Computed values

When orthorhombic Cd2SiO4 [#70] is calculated with rVV10, the elastic constant C33 is 257 GPa, the elastic constant C44 is 20.7 GPa and the elastic constant C66 is 38.6 GPa.